Calculated properties

L21 CrCo2Ge, under biaxial strain of -4.5% in the (110) plane, other dimensions fixed / MS2 / DOS near EF (about ±0.2 eV) 0.360 states/eV per atom / Fermi-surface average of vF 3.479 10⁵ m/s / spin polarization P close to the Fermi level 99.99 % / max. atomic spin moment ms 1.975 μ_B / E_strained − E_unstrained 93.97 meV per atom / average in-plane normal stress (+ tensile, − compressive) -32.40 GPa
Bi2RuAlO6 (R-3m) / rSCAN / DOS near EF (about ±0.2 eV) 0.289 states/eV per atom / spin polarization P close to the Fermi level -99.99 % / max. atomic spin moment ms 0.786 μ_B
BaCoO2H (P4/mmm, No. 123) / WC / DOS near EF (about ±0.2 eV) 0.588 states/eV per atom / spin polarization P close to the Fermi level -61.75 % / max. atomic spin moment ms 1.557 μ_B
V2Cu (Fmmm, No. 69) / WC / DOS near EF (about ±0.2 eV) 0.803 states/eV per atom / Fermi-surface average of vF 3.364 10⁵ m/s / Hill shear modulus 58.95 GPa / Young's modulus (Voigt–Reuss–Hill average) 159.9 GPa / νH 0.356 / polycrystalline longitudinal sound velocity 5.996 km/s
TaCu (Pm-3m, No. 221) / HSE12s / DOS near EF (about ±0.2 eV) 0.272 states/eV per atom / Fermi-surface average of vF 4.208 10⁵ m/s
La2Cr2C3 (C2/m, No. 12) / DFT (r2SCAN) / DOS near EF (about ±0.2 eV) 0.625 states/eV per atom
Sr3NiO (Pm-3m) / vdW-DF2 / DOS near EF (about ±0.2 eV) 0.562 states/eV per atom / Hill shear modulus 20.97 GPa / Young's modulus (Voigt–Reuss–Hill average) 53.55 GPa / stiffness matrix element C11 69.27 GPa / stiffness matrix element C12 25.28 GPa / stiffness matrix element C44 20.32 GPa
La2CuAu3Sn4 (P-4m2, No. 115), +0.8% (110) biaxial strain / DFT (PBEsol) / DOS near EF (about ±0.2 eV) 0.403 states/eV per atom / E_strained − E_unstrained 1.121 meV per atom / average in-plane normal stress (+ tensile, − compressive) 1.050 GPa
Sr2Au3Ag4 (Fmmm, No. 69), [001] axis strained uniaxially by -0.75% / optB88-vdW / DOS near EF (about ±0.2 eV) 0.339 states/eV per atom
HfTi5Sn2O (Cm) / SOGGA / DOS near EF (about ±0.2 eV) 0.941 states/eV per atom
TaW2S4Se2 (P3m1, No. 156), +2.25% (0001) biaxial strain / HSE03 / DOS near EF (about ±0.2 eV) 0.207 states/eV per atom
Y2CoNi4Si3 (P-4m2, No. 115), at 4 GPa / DFT (r2SCAN) / DOS near EF (about ±0.2 eV) 0.618 states/eV per atom / spin polarization P close to the Fermi level -11.63 % / max. atomic spin moment ms 1.911 μ_B
Rb3CrTe4 (I-43m), -1% biaxial strain in the (001) plane / DFT (PBEsol) / DOS near EF (about ±0.2 eV) 0.516 states/eV per atom / spin polarization P close to the Fermi level 99.80 % / max. atomic spin moment ms 1.409 μ_B / E_strained − E_unstrained 0.717 meV per atom / average in-plane normal stress (+ tensile, − compressive) -0.298 GPa
MgLuPd4In2 (R-3m, No. 166), [0001] axis strained uniaxially by +1.5% / v2-sregTM / DOS near EF (about ±0.2 eV) 0.375 states/eV per atom
rock salt HgSe (Fm-3m, No. 225), at 4.5 GPa / DFT (PBEsol) / DOS near EF (about ±0.2 eV) 0.466 states/eV per atom / Fermi-surface average of vF 7.359 10⁵ m/s
Rh2Ag (P-3m1, No. 164) / vdW-DF2 / DOS near EF (about ±0.2 eV) 1.199 states/eV per atom / Fermi-surface average of vF 3.569 10⁵ m/s